At the PBE level, SnGe₃S₂Se₂ (Imm2, No. 44) (at 1 GPa) shows a lattice constant a of 5.636 Å, a lattice constant b of 5.676 Å, a lattice constant c of 11.40 Å, a density of 5.087 g/cm³, a mean distance to the nearest neighbour of 2.613 Å and a shortest distance from S to its first shell of neighbours of 2.452 Å.